r2SCAN gives La3NiIn11 (space group P4/mmm) an interband ε_2 at 0.5 eV of 88, an interband ε_2 at 0.75 eV of 49, an interband ε_2 at 1 eV of 42, an interband ε_2 at 1.25 eV of 40, an interband ε_2 at 1.5 eV of 34 and an interband ε_2 at 2 eV of 25.
r²SCAN+rVV10 gives Ba₂AuSe (space group Pmmn, No. 59) a modulus of elasticity in shear of 15.9 GPa, a Young's modulus of elasticity of 41.4 GPa, a transverse contraction ratio of 0.30, a crystal density of 6.33 g/cm^3, a bulk modulus of elasticity of 34.2 GPa and a universal elastic anisotropy (A_U) of 1.2.
r2SCAN predicts that ScZrIrPt (space group F4̄3m, No. 216) has a Pt 5d orbital occupancy per atom of 9.0 and an occupied Pt 5d band centre relative to E_F of -4.10 eV.
HSE06 gives Sr₂CaSn₂ (space group C2/m, No. 12) a calculated E_g of 0.00 eV.
r²SCAN+rVV10 predicts that AlAs₃S₅Cl₄ (space group P2₁/m, No. 11) has a heat of formation of -0.75 eV/atom.
r2SCAN gives YScS₃ (space group Pnma, No. 62) an Y 4d orbital occupancy per atom of 1.7, a Sc 3d orbital occupancy per atom of 1.6, a S 3p orbital occupancy per atom of 4.8 and a S 3p-band center vs. VBM (occupied states) of -2.81 eV.
r²SCAN+U gives CaFeV(P₂O₇)₂ (space group P1, No. 1) a C44 of 57.5 GPa, a C55 of 55.7 GPa, a C66 of 24.7 GPa, a C14 of -6.2 GPa, a C15 of 2.9 GPa and a C16 of 20.7 GPa.
r2SCAN predicts that RuSbO4 (space group I41md) has a modulus of elasticity in shear of 102 GPa, a Young's modulus of elasticity of 266 GPa, a transverse contraction ratio of 0.31, a crystal density of 7.04 g/cm^3, a bulk modulus of elasticity of 226 GPa and a universal elastic anisotropy (A_U) of 2.4.
r2SCAN predicts that La₃In₅ (space group Cmcm, No. 63) has an interband ε_2 at 3 eV of 11 and an interband ε_2 at 5 eV of 8.8.
r2SCAN gives K2LiV5O14·5H2O (space group P-1) a m*_DOS (electrons) of 20 m_0, a CB effective density of states at 300 K of 2.3e+21 cm^-3, a spacing of the two lowest CBs of 0.07 eV, a density of states effective mass of holes of 20 m_0, an effective density of states in the valence band at 300 K of 2.2e+21 cm^-3 and an energy offset between the first and second valence bands of 0.00 eV.
r²SCAN+rVV10 gives C₉H₇Mo₂N₇O₆ (space group P1̄, No. 2) a C24 of -1.6 GPa, a C25 of -5.0 GPa, a C26 of 0.8 GPa, a C34 of 13.1 GPa, a C35 of 22.0 GPa and a C36 of 3.8 GPa.
r²SCAN+U predicts that Ba₂NiPoO₆ (space group C2/m, No. 12) has a mean local plus induced spin moment per Ni atom of 2 μB.